Computed values

We ran r²SCAN+rVV10 on the etch step (*N)2(*NH)SiF + HF(g) → (*N)2SiF2···*NH2 (HF adding across the Si-N back bond (to *NH); biaxially strained by -4%) on β-Si3N4(0001) with 6.0 NH2 and 6.0 NH per nm² (1.38 nm² cell) (remark: not checked against measurements) and found that its adsorption energy before reaction (negative if bound) is -0.88 eV.
When the etch step (*O)2SiF2 + Cl2(g) → (*O)SiClF2 + *OCl (Cl2 breaking the Si-O back bond; once the site has reacted with 1 HF) on α-quartz SiO2(10-10) with 7.6 vicinal silanols per nm² (1.31 nm² cell) is calculated with HSE06-D3(BJ)//r²SCAN+rVV10 with a CCSD(T) cluster correction (remark: not checked against measurements), the adsorption energy before reaction (negative if bound) is -0.33 eV and the reaction energy (from the separated reactants to the product) is 2.24 eV.
We ran RPBE//r²SCAN+rVV10 on the reaction SiH4(g) → SiH3* + H* (dissociative adsorption) at two top atoms that face each other across a trough (bare Si and bare Si) on otherwise H-covered Si(110) (1.25 nm² cell) (remark: not checked against measurements) and found that its adsorption energy before reaction (negative if bound) is 0.10 eV and its reaction energy (from the separated reactants to the product) is -1.84 eV.
We ran r²SCAN+rVV10 on the reaction SiHCl3(g) → SiCl3* + H* (dissociative adsorption) at the two atoms of one dimer (bare Ge and bare Ge) on otherwise Cl-covered Ge(001)-2×1 (2.56 nm² cell) (remark: not checked against measurements) and found that its adsorption energy before reaction (negative if bound) is -0.68 eV and its reaction energy (from the separated reactants to the product) is -1.61 eV.